PBE0@PBE predicts that hexagonal GeO2(0001) (9.5 Å slab) has an ionization potential (IP) of 9.97 eV. HSE06 predicts that a sheet of Al2TeSe (remark: doubtful) has an ionization potential (IP) of 6.01 eV.